{"compound": "MeCpPtMe3/HCOOH thermal ALD of Pt on Pt(111)", "system": "doses: 10 Pa for 2 s then 100 Pa for 10 s, with 5 s purges", "method": "a mean-field microkinetic model on RPBE//rev-vdW-DF2 (worse than guessing on published processes)", "remark": "this model missed its lab check; the model has no sink for the precursor's carbon, so any that stays limits growth; no growth of Pt; that may be false, as this functional puts deposition too far uphill", "net growth per cycle of platinum at a deposition temperature of 100 °C [atoms/nm²]": 0.00, "net growth per cycle of platinum at a deposition temperature of 200 °C [atoms/nm²]": 0.00, "net growth per cycle of platinum at a deposition temperature of 300 °C [atoms/nm²]": 0.00, "net growth per cycle of platinum at a deposition temperature of 400 °C [atoms/nm²]": 0.00}